First-principles data

At the GGA-PBE level, ZnSnO3 in R3c (+3% biaxial strain in the (0001) plane) shows a lowest optical phonon at the zone centre (negative if imaginary) of 93.88 cm⁻¹.
According to PW91, rhombohedral Al₂O₃ in R3m (+2.4% uniaxial strain along [0001]) has a lowest optical phonon at the zone centre (negative if imaginary) of 192.2 cm⁻¹.
At the GGA-PBEsol level, tetragonal ScSi₂TaO₈ in I4̄m2 (+1.5% biaxial strain in the (110) plane) shows a lowest optical phonon at the zone centre (negative if imaginary) of 142.2 cm⁻¹, a mean electronic relative permittivity of 4.429 and a long-wavelength refractive index (mean over directions) of 2.105.
At the GGA-PBEsol level, trigonal ordered Mg₀.₂₅Zn₀.₇₅O in P3m1 shows a lowest optical phonon at the zone centre (negative if imaginary) of 77.56 cm⁻¹.
According to GGA-PBEsol, trigonal Mg₂ZnO₃ in P3̄m1 (-0.5% uniaxial strain along [0001]) has a lowest optical phonon at the zone centre (negative if imaginary) of 144.8 cm⁻¹, a mean electronic relative permittivity of 3.714, a long-wavelength refractive index (mean over directions) of 1.927 and a birefringence (extraordinary less ordinary index) of -0.023.
According to GGA-PBEsol, trigonal Li₂ZrF₆ (+0.5% biaxial strain in the (0001) plane) has a lowest optical phonon at the zone centre (negative if imaginary) of 161.1 cm⁻¹, a mean electronic relative permittivity of 2.359, a long-wavelength refractive index (mean over directions) of 1.536 and a birefringence (extraordinary less ordinary index) of 0.009.
At the PET-OMat-S (machine-learned potential) level, orthorhombic HfNb₃O₈ in C222 shows a lowest optical phonon at the zone centre (negative if imaginary) of -241.0 cm⁻¹.
At the PET-MAD-S 1.6+D3(BJ) (machine-learned potential) level, tetragonal Ba₂PbSnF₈ in P4mm shows a lowest optical phonon at the zone centre (negative if imaginary) of 40.43 cm⁻¹.